First-principles data

Compound  System  Method  Remark  Result
CH3-precovered Rh(111) (6.4 CH3 per nm²) with adsorbed RhCl(PF3)2  supercell area of 1.57 nm²  r2SCAN+rVV10//rev-vdW-DF2  the same calculation in rev-vdW-DF2 missed its lab check on clean surfaces; the slab's lower magnetic state isn't used  energy of adsorption (negative = exothermic) -3.09 eV
atomic Cl adsorbed on fluorinated monoclinic HfO2(001), with 7.6 bridging F per nm²  coverage 0.95 per nm²  rev-vdW-DF2//r2SCAN+rVV10  not checked against measurements; one of several forms of this termination; the surface is metastable, as it has a lower form  adsorption energy, defined as E(adsorbate/surface) − E(surface) − E(free adsorbate) -1.17 eV; ΔE_ads relative to ½ Cl2(g) 0.25 eV
atomic O adsorbed on α-quartz SiO2(10-10) with 7.6 vicinal silanols per nm²  coverage 0.76 per nm²  r2SCAN+rVV10  this method missed its lab check; at best metastable, as a reacted form is lower in r2SCAN+rVV10; a bond of the surface opens  adsorption energy, defined as E(adsorbate/surface) − E(surface) − E(free adsorbate) -1.20 eV; ΔE_ads relative to ½ O2(g) 1.64 eV
ZrCl4/a-Al2O3 (7.2 F nm⁻²)  adsorbed without dissociation, 0.90/nm²  RPBE-D3//r2SCAN+rVV10  not checked against measurements; one small patch, and a learned potential made the glass; the surface is metastable, as it has a lower form; a bond of the surface opens  adsorption energy, defined as E(adsorbate/surface) − E(surface) − E(free adsorbate) -0.95 eV
AlMe2Cl adsorbed on Si(110), with one H on each top Si atom  coverage 0.80 per nm², intact  rev-vdW-DF2//r2SCAN+rVV10  not checked against measurements; counts from the monomer, though the vapour can be largely dimers  adsorption energy, defined as E(adsorbate/surface) − E(surface) − E(free adsorbate) -0.48 eV
Si-terminated TiSi(210) (lattice constants b < c < a) with adsorbed SiH2Cl2  -  rev-vdW-DF2  this method missed its lab check  energy of adsorption (negative = exothermic) -1.51 eV; E_form (ref. HCl(g), SiH4(g), H2(g)) -3.10 eV
benzene adsorbed on β-Si3N4(0001) with 6.0 F and 6.0 NH per nm²  adsorbed without dissociation, 0.67/nm²  rev-vdW-DF2//r2SCAN+rVV10  not checked against measurements  adsorption energy, defined as E(adsorbate/surface) − E(surface) − E(free adsorbate) -0.36 eV
SiI4 surface species on a CoSi2(111) slab with silicon termination  -  RPBE//rev-vdW-DF2  the same calculation in rev-vdW-DF2 missed its lab check  energy of adsorption (negative = exothermic) 0.32 eV; E_form (ref. HI(g), SiH4(g), H2(g)) -2.00 eV
HfCl4 adsorbate on a fluorinated m-ZrO2(-111) slab, 18.0 F atoms/nm²  adsorbed without dissociation, 0.75/nm²  RPBE-D3//r2SCAN+rVV10  not checked against measurements; the surface is metastable, as it has a lower form; a bond of the surface opens  adsorption energy, defined as E(adsorbate/surface) − E(surface) − E(free adsorbate) -0.20 eV
N* on clean Ti(0001)  0.84/nm² coverage  vdW-DF2  the same calculation in r2SCAN+rVV10 missed its lab check  adsorption energy, defined as E(adsorbate/surface) − E(surface) − E(free adsorbate) -7.96 eV; ΔE_ads relative to ½ N2(g) -2.84 eV
NH3 on O-precovered Ru(0001) (quarter monolayer, hcp hollows, 2×2 periodicity)  adsorbed without dissociation, 0.99/nm²  vdW-DF2  not checked against measurements  adsorption energy, defined as E(adsorbate/surface) − E(surface) − E(free adsorbate) -1.20 eV
HCl adsorbed on Mo(110) already carrying 8.0 N adatoms per square nanometre  supercell area of 1.12 nm²  r2SCAN+rVV10//rev-vdW-DF2  the same calculation in rev-vdW-DF2 missed its lab check on clean surfaces; an adsorbed state may be short-lived  energy of adsorption (negative = exothermic) -0.38 eV
HF surface species on a Mo3Si(110) slab with silicon termination  -  r2SCAN+rVV10//rev-vdW-DF2  the same calculation in rev-vdW-DF2 missed its lab check  energy of adsorption (negative = exothermic) -0.31 eV
EtNH2 adsorbed on Ir(111), with a quarter layer of O in fcc hollows (2×2)  adsorbed without dissociation, 0.98/nm²  vdW-DF2  not checked against measurements  adsorption energy, defined as E(adsorbate/surface) − E(surface) − E(free adsorbate) -1.35 eV
atomic N adsorbed on fluorinated β-Ga2O3(010), with 2.9 terminal F and 8.7 bridging F per nm²  0.73/nm² coverage  RPBE-D3//r2SCAN+rVV10  not checked against measurements; the surface is metastable, as it has a lower form; a bond of the surface opens  adsorption energy, defined as E(adsorbate/surface) − E(surface) − E(free adsorbate) -1.34 eV; ΔE_ads relative to ½ N2(g) 3.72 eV
SiF3N(CH3)2 on (110)-oriented tetragonal MoSi2 with a mixed Mo/Si terminating layer  -  optB88-vdW//rev-vdW-DF2  the same calculation in rev-vdW-DF2 missed its lab check  energy of adsorption (negative = exothermic) -0.82 eV; formation energy relative to CH4(g), NH3(g), SiH4(g), HF(g) and H2(g) -3.60 eV
MoOCl4 on clean β-Mo2N(001)  adsorbed without dissociation, 0.69/nm²  vdW-DF2  the same calculation in r2SCAN+rVV10 missed its lab check; the surface is metastable, as it has a lower form  adsorption energy, defined as E(adsorbate/surface) − E(surface) − E(free adsorbate) -5.08 eV
CH2NH(ads) on the mixed Ni–Si termination of NiSi(010) (unit cell edges b < a < c)  -  optB88-vdW//rev-vdW-DF2  the same calculation in rev-vdW-DF2 missed its lab check  energy of adsorption (negative = exothermic) -2.43 eV; E_form (ref. CH4(g), NH3(g), H2(g)) -0.09 eV
SiH2Cl2 adsorbed at the hydroxylated (001) surface of anatase TiO2, with a terminal OH density of 4.7 nm⁻²  adsorbed without dissociation, 0.78/nm²  rev-vdW-DF2//r2SCAN+rVV10  not checked against measurements; partly dissociated, with a bond stretched by over 18%; the real surface's reconstruction is left out  adsorption energy, defined as E(adsorbate/surface) − E(surface) − E(free adsorbate) -0.52 eV
PH3 adsorption complex on an isolated two-dimensional WS2 single layer  adsorbed without dissociation, 0.72/nm²  ωB97M-V//r2SCAN+rVV10  not checked against measurements  adsorption energy, defined as E(adsorbate/surface) − E(surface) − E(free adsorbate) -0.22 eV
acetylacetone (enol) adsorbed on hydroxylated bixbyite Y2O3(111), with 3.1 bridging OH per nm²  adsorbed without dissociation, 0.52/nm²  rev-vdW-DF2//r2SCAN+rVV10  not checked against measurements; at best metastable, as a reacted form is lower in r2SCAN+rVV10  adsorption energy, defined as E(adsorbate/surface) − E(surface) − E(free adsorbate) -1.26 eV
EtI adsorbed on bare monoclinic WO3(001)  coverage 0.92 per nm², intact  HSE06-D3//r2SCAN+rVV10  not checked against measurements  adsorption energy, defined as E(adsorbate/surface) − E(surface) − E(free adsorbate) -0.91 eV
W(NtBu)2(NMe2)2 adsorbed on Si0.5Ge0.5(100)-(2×1), with one Cl on each dimer atom  adsorbed without dissociation, 0.41/nm²  RPBE-D3//r2SCAN+rVV10  not checked against measurements; the gap nearly closes, so it's sensitive to the cell and method; one random arrangement of the alloy  adsorption energy, defined as E(adsorbate/surface) − E(surface) − E(free adsorbate) -0.56 eV